First-principles data

ordered CuIn₀.₅Ga₂.₅P₂S₂ in No. 121; AM05 (remark: doubtful: it includes the strain energy of another functional's geometry); ΔE_mix vs. P4̄m2 CuIn₃P₂S₂ and P4̄m2 CuGa₃P₂S₂: 13.73 meV atom⁻¹